Calculated properties

crystal & space group & case & functional & remark & result \\
\hline
Zr$_8$C$_4$O & P$\bar{4}$m2 & - & r²SCAN & - & elastic compliance sum S$_{11}$ + S$_{12}$ at 0 K 2.63 1/TPa; elastic compliance constant s$_{13}$ at T = 0 K -0.88 1/TPa; elastic compliance constant s$_{33}$ at T = 0 K 4.39 1/TPa \\
Li$_3$CuO$_3$ & P4$_2$/mnm & holes in the valence band & r2SCAN with spin–orbit coupling & The undoped crystal's own electrons and holes change the coefficient by 10 μV/K or more up to 10¹⁸ per cm³ at 900 K, and the second set's often at heavier doping and lower temperature too. Those values hang on the gap, and on giving electrons and holes the same relaxation time. r2SCAN usually makes a gap too narrow. HSE06 gives these bands a gap of 2.91 eV; The holes are so heavy that they may hop rather than move in bands, which the calculation assumes & absolute Seebeck coefficient S(T = 600 K) at doping level N = 1e+18 cm⁻³ 901 μV/K; absolute Seebeck coefficient S(T = 600 K) at doping level N = 1e+19 cm⁻³ 702 μV/K; absolute Seebeck coefficient S(T = 600 K) at doping level N = 1e+20 cm⁻³ 504 μV/K; absolute Seebeck coefficient S(T = 600 K) at doping level N = 1e+21 cm⁻³ 309 μV/K \\
perovskite Ti$_3$AlC & - & - & r²SCAN & has imaginary modes; without LO-TO splitting & highest optical phonon frequency at Γ 692 1/cm \\
Sc$_2$Te$_3$ & Immm & - & r2SCAN+rVV10 & - & average on-site force constant of Sc 91 N/m; average on-site force constant of Te 89 N/m \\